Ta2SiB (P63/mmc); N12; electronic DOS in a window of about ±0.2 eV centered on the Fermi energy: 0.428 states/eV per atom
Rh₃CuAl₄ (P4/mmm, tetragonal); rev-vdW-DF2; electronic DOS in a window of about ±0.2 eV centered on the Fermi energy: 0.234 states/eV per atom